MgZnSe2 in P-4m2, interstitial Au, an ordered alloy / DD-RSH-CAM (remark: a lower state may be missing; a charge may not be stable; this method missed its lab check on levels) / zero-phonon line energy E_ZPL for capture of a hole by the defect with charge 0 2.98 eV / lattice reorganization energy λ (h⁺ capture, initial q = 0) 0.50 eV / luminescence band maximum for radiative capture of a hole by the defect with charge 0 2.48 eV / emission bandwidth at room temperature for hole capture by a center of charge 0 0.39 eV
ordered Mg0.125Zn0.875Se in F-43m, magnesium-site rhenium, an ordered alloy / DD-RSH-CAM / ZPL (e⁻ capture at q = +2) 2.38 eV / relaxation energy for electron capture in charge state +2 0.24 eV / mean phonon energy ħω for electron capture at q = +2 26 meV / Huang–Rhys factor (lower bound) for electron capture in the +2 charge state 9.4 / classical electron capture barrier for charge state +2 4.69 eV / emission peak energy for radiative electron capture in charge state +2 2.14 eV
2H-MoSe2 in P63/mmc, Ir on Mo's site / r2SCAN+rVV10 with HSE06 band edges (remark: a lower state may be missing) / ZPL (e⁻ capture at q = +1) 0.77 eV / relaxation energy for electron capture in charge state +1 0.08 eV / emission FWHM at room temperature for electron capture in charge state +1 0.15 eV
B-diniobium pentoxide, silver interstitial / r2SCAN with HSE06 band edges (remark: a lower state may be missing; a charge may not be stable) / ZPL (e⁻ capture at q = +2) 2.58 eV / relaxation energy for electron capture in charge state +2 1.05 eV / mean phonon energy ħω for electron capture at q = +2 53 meV / classical electron capture barrier for charge state +2 0.55 eV / emission FWHM at room temperature for electron capture in charge state +2 0.63 eV
ordered AlSb0.5As0.5 in P-4m2, tungsten interstitial, an ordered alloy / r2SCAN+rVV10 with HSE06 band edges (remark: a lower state may be missing) / zero-phonon line energy E_ZPL for capture of a hole by the defect with charge 0 0.90 eV / lattice reorganization energy λ (h⁺ capture, initial q = 0) 0.10 eV / emission bandwidth at room temperature for hole capture by a center of charge 0 0.17 eV
ordered Mg0.75Cd0.25Te in P-43m, cadmium-site zirconium, an ordered alloy / DD-RSH-CAM / ZPL (e⁻ capture at q = +2) 2.15 eV / relaxation energy for electron capture in charge state +2 0.30 eV / mean phonon energy ħω for electron capture at q = +2 26 meV / Huang–Rhys factor (lower bound) for electron capture in the +2 charge state 11.4 / classical electron capture barrier for charge state +2 2.90 eV / emission peak energy for radiative electron capture in charge state +2 1.85 eV
ordered PbZr0.5Ti0.5O3 in R3m, titanium-site cobalt / HSE (remark: this method missed its lab check on levels) / ZPL (e⁻ capture at q = -1) 2.54 eV / relaxation energy for electron capture in charge state -1 1.07 eV / mean phonon energy ħω for electron capture at q = -1 71 meV / classical electron capture barrier for charge state -1 0.50 eV / emission peak energy for radiative electron capture in charge state -1 1.47 eV / emission FWHM at room temperature for electron capture in charge state -1 0.69 eV
InAlP2 in P-4m2, Cu on In's site / HSE (remark: this method missed its lab check on levels) / ZPL (e⁻ capture at q = -1) 1.23 eV / relaxation energy for electron capture in charge state -1 0.17 eV / mean phonon energy ħω for electron capture at q = -1 37 meV / Huang–Rhys factor (lower bound) for electron capture in the -1 charge state 4.7 / classical electron capture barrier for charge state -1 1.63 eV / emission peak energy for radiative electron capture in charge state -1 1.06 eV